First-principles data

Within rev-vdW-DF2, Ta2SiP3 [P-4m2, tetragonal] is found to have a mean density of states in a window of roughly ±0.2 eV centred on EF of 0.233 states/eV per atom.
Within HSEsol, MnPd2Ga [Fm-3m, cubic] is found to have a mean density of states in a window of roughly ±0.2 eV centred on EF of 0.343 states/eV per atom, a spin polarisation near the Fermi level of -14.05 % and a largest single-site spin moment (m_max) of 4.369 μ_B.